First-principles data

Q: What does binary-encounter-Bethe (BEB) theory on Hartree-Fock orbitals with an ωB97M-V threshold give for gaseous LiI (name: lithium iodide) (remark: not checked against measurements)?
A: The total cross section for ionization by electron impact at 10 eV is 1.20 Å², the total cross section for ionization by electron impact at 12 eV is 2.93 Å², the total cross section for ionization by electron impact at 15 eV is 4.96 Å², the total cross section for ionization by electron impact at 20 eV is 7.07 Å², the total cross section for ionization by electron impact at 30 eV is 8.92 Å² and the total cross section for ionization by electron impact at 50 eV is 9.34 Å².

Q: What does DFT (r2SCAN) give for the point defect V_Ir in Ir1 Si1 (space group Pnma, No. 62) (remark: not checked against measurements; the perfect crystal would probably distort at 0 K; a lower path may exist; the crystal distorts easily, so it may depend on the cell; an unusually small prefactor, for which the harmonic approximation is untested)?
A: The attempt frequency ν* along the c axis (Vineyard) is 0.024 THz.

Q: What does ωB97M-V//r2SCAN+rVV10 give for the reaction Ru(CO)3(tmm·H)* + H2 → Ru(CO)2(tmm·H)(H2)* + CO on amorphous SiO2 with 4.1 OH per nm², carrying the product of O-H* + Ru(tmm)(CO)3 → O-Ru(CO)3(tmm·H)* (1.45 nm² cell) (remark: not checked against measurements; a lower path may exist; one patch of a glass that a learned potential made; the ligand could probably leave far faster unaided; the slab has a lower form)?
A: The energy barrier with respect to the adsorbed state is 1.34 eV and the ΔETS (vs. separated reactants) is 1.22 eV.

Task: estimate the HSE06 ΔSCF result for an O atom (bonded to 1 H at 0.96 Å and 2 Al at 1.79 to 1.81 Å; bonded to the added H; 4.3 Å into the amorphous Al2O3 from the interface) at an O vacancy with added 2 H (charge +2; 1.4 Å into the amorphous Al2O3 from the interface) in a stack of a-Al2O3/a-InGaZn4O7 stack (remark: atoms' shifts narrowly missed their lab check; one small model of the interface; includes a wider rearrangement of the stack).
Answer: O 1s CLS vs. the same atom with the defect absent 2.81 eV

Task: estimate the HSE06 on r2SCAN geometries result for an O vacancy holding one H (charge 0; as H on metal; the missing O was bonded to 2 In and 2 Ga; nearest metals In at 1.7 Å, Zn at 1.8 Å, Ga at 2.2 Å, Ga at 3.2 Å and Ga at 3.6 Å) in amorphous oxide with a metal composition of In:Ga:Zn = 2:3:1 (remark: not checked against measurements; a learned potential made the glass; it may ionize in a larger cell; this form is never the stable one in HSE06).
Answer: rms EPR linewidth ΔB_rms (whole pattern, In, Ga and H hyperfine structure) 190.0 mT, square root of the second central moment of the full EPR spectrum due to In, Ga and H hyperfine interactions without the nucleus contributing most 28.3 mT and spin participation ratio (as a fraction of a cell of about 170 atoms) 0.046

Q: What does DFT (r2SCAN) give for the Si vacancy on the Si-terminated C40-NbSi2(10-10) surface (outermost atoms shifted to the lowest-energy configuration found without enlarging the as-cut cell) (remark: not checked against measurements)?
A: The E_f,eff (300 °C, stoichiometric bulk reference) is 0.36 eV.

Q: What does r2SCAN+rVV10 give for the reaction Zr* + 4 F* + NH3(g) → Zr vacancy + ZrF3(NH2)(g) + HF(g) at a top Zr atom (originally bonded to 6 F) on β-ZrF4 (100) surface (simulation cell with a 1.54 nm² cross-section parallel to the surface) (remark: this method missed its lab check on which materials etch)?
A: The energy change of the overall reaction per etched atom is 4.71 eV.

Q: What does r2SCAN+SOC + Boltzmann transport with a constant mean free path give for Y2Ru3Ge5 (space group Ibam) (r2SCAN structure, axes c < a < b) (remark: not checked against measurements)?
A: The transverse orbital magnetoresistance ratio averaged over three axes for field times mean free path of 100 T nm is 6.7 %, the transverse orbital magnetoresistance ratio averaged over three axes for field times mean free path of 1000 T nm is 160 %, the longitudinal orbital magnetoresistance Δρ/ρ at Bℓ = 100 T nm, averaged over three axes is 2.7 % and the longitudinal orbital magnetoresistance Δρ/ρ at Bℓ = 1000 T nm, averaged over three axes is 27 %.

Task: estimate the r2SCAN+rVV10 result for (La,Ti):ZrO2, tetragonal P42/nmc, 6.25% La plus 3.12% Ti cation-site substitution with compensating vacancies on 1.56% of O sites (zero stress, one Zr29La2TiO63 special quasirandom structure (SQS)).
Answer: average effective coordination number of O 3.3 and mean bond length of oxygen atoms 2.149 Å

Task: estimate the r2SCAN+rVV10 result for a T-phase (P42/nmc) ZrO2 (110) film with 6 layers of metal ions and vacuum on both sides (indexing cell: 3.6 × 3.6 × 5.2 Å, adsorbate: O (as peroxide), coverage per face: 1 O per 26 Å² cell) (remark: not checked against measurements).
Answer: energy of the parent bulk crystal relative to the bulk monoclinic (P21/c) phase 60.9 meV per cation

Q: What does r2SCAN+rVV10 give for the surface of amorphous InGaZnO4, initially clean, on which O atoms at an areal density of 3.4 nm⁻² have each been replaced with 2 F (simulation cell with a 1.16 nm² cross-section parallel to the surface) (remark: a rebuilt layer, which a real surface needn't reach; one patch of a glass that a learned potential made)?
A: The mean net atomic charge (Bader) before modification, surface Ga that gains 1 added F neighbors is 1.92 e, the mean Bader charge of surface Ga bonded to 1 added F, after modification is 1.99 e, the dbb(Ga–O), mean over intact back bonds, before modification, surface Ga bonded to 1 added F is 1.878 Å and the dbb(Ga–O), mean over intact back bonds, after modification, surface Ga bonded to 1 added F is 1.843 Å.

Task: estimate the r2SCAN + Boltzmann transport result for the clean, flat (10-11) facet of R-3m-structured CaSi2 with Si termination (slab cut with (Si) as the second layer, 1.02 Å beneath the top one, primitive surface mesh) (remark: this method missed its lab check on pure metals).
Answer: fraction of drift momentum lost in surface scattering, 1 - p (0 if specular) 0.361, dρ/d(1/t) per surface in the thick-film limit, averaged over transport directions 35.05 μΩ cm nm, excess resistivity × film thickness per surface, thick-film limit, for current flow along [1-210] 39.42 μΩ cm nm, excess resistivity × film thickness per surface, thick-film limit, for current flow along [10-1-2] 30.34 μΩ cm nm, unrelaxed 1 − p, with p the Fuchs specularity parameter (0 for specular reflection) 0.263 and fully diffuse value of one surface's contribution to (ρ − ρ0)d in a thick film 97.14 μΩ cm nm